Computed values

NbNi4Cu4InGa6 (P-43m, No. 215) by r2SCAN+rVV10 => compression modulus 153 GPa
NiMn2TiO6 (R-3, No. 148) by r2SCAN+U => compression modulus 191 GPa
strontium nickelate (P-3c1, No. 165) by r2SCAN+U => compression modulus 98 GPa
Ni4In2RhRuO12 (R3, No. 146) by r²SCAN => compression modulus 185 GPa